r²SCAN gives tetragonal FePtCu2 [P4mm, No. 99] a cell volume per atom of 12.7 A^3/atom.
r²SCAN predicts that tetragonal WPtNi [P4/nmm, No. 129] has a lowest ω_opt(Γ) (< 0 if imaginary) of 51.33 cm^-1.
SevenNet-0 (machine-learned potential) gives tetragonal La4P3Se [I4/mmm, No. 139] a K_0 of 70 GPa.
r²SCAN predicts that tetragonal InAlSb2 [P-4m2, No. 115] has a cell volume per atom of 32.2 A^3/atom.
rev-vdW-DF2 gives AtBr3 [Cmc21] a calculated direct gap E_g,dir of 1.004 eV.
r²SCAN predicts that tetragonal SrTiPt [P4/nmm, No. 129] has an electrical resistivity at 300 K of 34.0 uOhm cm.
vdW-DF-cx predicts that orthorhombic Ag10PtAu [Fmmm, No. 69] has a cell volume per atom of 16.9 A^3/atom.
r2SCAN+SOC predicts that tetragonal YHfIn2 [P4/mmm, No. 123] has a D(E) averaged from about 0.2 eV below to about 0.2 eV above E_F of 0.748 states/eV per atom and a mean Fermi velocity ⟨v_F⟩ of 3.615 10⁵ m/s.
HSE06+BSE gives Sc2SbAsO6 [R3m] a binding energy E_b of the lowest-energy direct exciton of 0.604 eV, an E_X (lowest bright state) of 4.784 eV and a refractive index at λ = 589 nm from the Bethe–Salpeter equation of 2.192.
SCAN+rVV10 gives tetragonal Ag2CuRu [P4mm, No. 99] a cell volume per atom of 14.5 A^3/atom.
MACE-MPA-0 (machine-learned potential) predicts that rhombohedral Ti3Mg2 [R-3m, No. 166] ((0001)-plane biaxial strain: -1.6%) has a lowest ω_opt(Γ) (< 0 if imaginary) of 123.4 cm^-1.
r²SCAN predicts that trigonal Ge2SnS2Te [P3m1, No. 156] has a D_calc of 5.033 g/cm³, an average nearest-neighbor distance of 2.680 Å, a cell parameter a of 4.001 Å, a c-axis length of 10.84 Å and an average Ge-site bond length (6 nearest neighbors) of 2.895 Å.
BEEF-vdW gives tetragonal VFe2Rh [I4/mmm, No. 139] (remark: doubtful) a cell volume per atom of 12.9 A^3/atom.
r²SCAN predicts that Y2Ir2Cu [Immm] (-3% uniaxial strain along [010]) has a D(E) averaged from about 0.2 eV below to about 0.2 eV above E_F of 0.610 states/eV per atom, an E_strained − E_unstrained of 7.589 meV per atom and a uniaxial stress (tension positive) of -4.164 GPa.
MACE-MPA-0 (machine-learned potential) gives Na2RuZnC6N6 [Fm-3m] a K_0 of 65 GPa.
PET-MAD-S 1.6 (machine-learned potential) gives cubic Zn4PbGeO8 [F-43m, No. 216] a longitudinal wave speed c_L in a polycrystal of 5.634 km/s, an aggregate shear-wave velocity V_S of 2.543 km/s and an elastic Debye temperature θ_D of 380.6 K.